First-principles data

Pb2InSbO6 (P4/mmm) by DFT-LDA => calculated density 9.374 g/cm³, avg. NN distance r_NN 2.125 Å, lattice constant a 4.037 Å, lattice constant c 8.121 Å, ⟨d⟩ from the Sb site to its 6 NNs 1.979 Å
Na2PdI6 (Fm-3m) by DFT (PBEsol) => calculated density 4.760 g/cm³, avg. NN distance r_NN 2.923 Å, lattice constant a 10.84 Å, ⟨d⟩ from the Na site to its 12 NNs 3.834 Å
Nb7Pt6 (R-3m) by DFT (PBEsol) => calculated density 14.08 g/cm³, avg. NN distance r_NN 2.663 Å, lattice constant a 5.201 Å, lattice constant c 27.50 Å, ⟨d⟩ from the Pt site to its 12 NNs 2.806 Å
PdNi2 (Immm), spins alternating (010) planes by DFT (PBE) => calculated density 9.958 g/cm³, avg. NN distance r_NN 2.560 Å
ordered InSe₀.₅S₀.₅ (P6̄m2), 0% unlike-species pairs, P6̄m2 ordering by PBE+D3(BJ) => calculated density 5.070 g/cm³, avg. NN distance r_NN 2.597 Å, lattice constant a 3.958 Å, lattice constant c 32.90 Å
ZrSi₄C₃Ge₂ (P3m1) by DFT (PBEsol) => calculated density 4.635 g/cm³, avg. NN distance r_NN 2.078 Å, lattice constant a 3.104 Å, lattice constant c 16.52 Å, ⟨d⟩ from the Zr site to its 10 NNs 2.980 Å
TaMoB4 (Pmmm) by DFT (PBEsol) => calculated density 10.01 g/cm³, avg. NN distance r_NN 1.969 Å, lattice constant a 3.044 Å, b 3.308 Å, lattice constant c 5.274 Å, ⟨d⟩ from the Ta site to its 12 NNs 2.419 Å
tantalum selenide Ta₂Se₅ (I4/mmm) by DFT (PBE) => calculated density 4.492 g/cm³, avg. NN distance r_NN 2.452 Å, lattice constant a 6.845 Å, lattice constant c 11.94 Å, min. NN distance for Ta 2.404 Å
InTe-II, -2% [001] uniaxial strain by DFT (PBE) => calculated density 6.554 g/cm³, avg. NN distance r_NN 3.081 Å, d_min(In–first shell) 3.081 Å, longest In–neighbour distance in the first coordination sphere 3.157 Å, strain averaged over the two transverse directions 0.443 %; vs expt.: unstrained InTe (tetragonal, I4/mcm): density 6.29 g/cm³
MgHg₅S₃Se₃ (P3m1) by r2SCAN meta-GGA => calculated density 6.904 g/cm³, avg. NN distance r_NN 2.579 Å, lattice constant a 4.256 Å, lattice constant c 20.86 Å, ⟨d⟩ from the Hg site to its 4 NNs 2.623 Å
ordered Ga₀.₅Al₀.₅ (R3̄m) by DFT (PBEsol) => calculated density 4.739 g/cm³, avg. NN distance r_NN 2.832 Å, lattice constant a 2.937 Å, lattice constant c 13.61 Å, min. NN distance for Ga 2.832 Å
PtNi₃Ge₂Si₂ (Pm) by DFT (PBEsol) => calculated density 8.959 g/cm³, avg. NN distance r_NN 2.336 Å, lattice constant a 5.315 Å, b 3.453 Å, lattice constant c 5.782 Å, cell angle beta (conventional cell) 90.19 degrees